DFT results

Fe₃Co₂(001) surface in No. 139, 21.1 Å thick film by MACE-MPA-0 (machine-learned potential) => surface energy γ 2.57 J/m2